DFT results

According to HSE06@PBE, a (100) slab of tetragonal YOF in P4/nmm (film thickness 7.6 Å) has an EA of 1.10 eV.